DFT results

Within rev-vdW-DF2, the surface reaction Ru(CH2CHCHCH2)(CO)3(ads) → Ru(CH2CHCHCH2)(CO)2(ads) + CO(ads) on NH-covered Ru(0001) (7.5 NH per nm²) (1.59 nm² cell) (remark: the layer has a lower arrangement that the search missed) is found to have a length of the breaking Ru-O bond in the transition state of 2.72 angstrom, a magnitude of the imaginary vibrational wavenumber at the saddle point, slab kept rigid of 121 1/cm, a net adsorbate charge at the transition state from Bader analysis of -1.08 e and a zero-point vibrational energy correction to the forward reaction barrier of -0.01 eV. Within PBEsol, Mg substituting for Ir at the Σ5 (310)[001] symmetric tilt grain boundary in IrAl with the CsCl structure (one solute atom per 0.85 nm²) (remark: not checked against measurements) is found to have a solute-induced change in the work of separation per solute atom in the Rice-Wang model, solute staying where cleavage leaves it (negative = embrittling) of -1.42 eV. Within HSE06 on r²SCAN geometries, an In atom (bonded to 5 O; 2.83 Å from the defect) at interstitial H (charge +1; as a hydroxyl; nearest metals Zn at 2.5 Å, Zn at 2.6 Å, Zn at 2.6 Å, In at 2.6 Å and In at 2.8 Å) in non-crystalline In-Zn oxide of metal composition In:Zn = 1:1 (remark: such values missed their lab check, which had only other elements; a learned potential made the glass; the sign means little, as η is near 1) is found to have an indium-115 quadrupolar coupling C_Q of -268 MHz. Within TASK, interstitial-type O defect near the boundary of non-crystalline Al2O3 on non-crystalline In3GaZn2O8 (2.8 Å into the amorphous In3GaZn2O8 from interface 1, bonded to 1 In + 1 O + 1 Zn at charge +2, bonded to 1 Al + 2 In + 1 Zn at charge -2) (remark: one site in one model; one charge is only metastable; not converged with the cell's size; the same calculation in HSE06 missed its lab check) is found to have a defect level (+2/+1) above EV of a-In3GaZn2O8 of -1.38 eV.